Calculated properties

With PBEsol, we obtain for a hafnium-on-zirconium substitution in V2Zr (I41/amd) (12.5% Hf-doped, under -1.2% (001) epitaxial strain) a unit-cell parameter a of 5.068 angstrom, a unit-cell edge length c of 7.425 angstrom, an average distance from the dopant site to its 16 nearest neighbors of 3.028 angstrom and a relative change in mean atomic volume of -0.174 %.